First-principles data

In3WTe2 [I4/mmm]
functional: hybrid DFT (HSE06)
remark: without LO-TO splitting
highest Γ-point phonon frequency: 248 1/cm

Ag8Al [I4/mmm]
functional: DFT (r2SCAN)
calculated energy band gap: 0.0 eV